Computed values

Crystal  Space group  Case  Theory  Result
IrRuLaAsP  No. 21  -  r2SCAN  DOS within ~0.4 eV of EF 0.465 states/eV per atom; E − E(C2221 ordering) 6.651 meV/atom
CoFe5 intermetallic  No. 38  uniaxial [100] strain of +0.8%  r2SCAN  calculated energy gap 0.00 eV
Sc2AgAsSe2  No. 119  lattice parameters set to AgIn2AsSe2 values  r2SCAN  average nearest-neighbor distance 2.613 Å; mean Sc-site bond distance (CN = 4) 2.619 Å
Ag2CuIn2 intermetallic  No. 12  (010) biaxial strain, ε = +3%  PBEsol  DOS within ~0.2 eV of EF 0.312 states/eV per atom; E_strain 11.62 meV/atom; average in-plane normal stress (+ tensile, − compressive) 3.104 GPa
Rb2Sb2TeSe3  P1  -  r2SCAN  ΔEf -0.76 eV atom⁻¹
nickel boride NiB4  No. 166  (0001) biaxial strain, ε = +1.6%  r2SCAN  DOS within ~0.2 eV of EF 0.167 states/eV per atom; E_strain 4.886 meV/atom; average in-plane normal stress (+ tensile, − compressive) 6.571 GPa
indium bismuth telluride In2BiTe  No. 123  -  HSE06  calculated energy gap 0.00 eV
magnesium tin oxide MgSnO3  No. 99  -  r2SCAN  ΔEf -1.95 eV atom⁻¹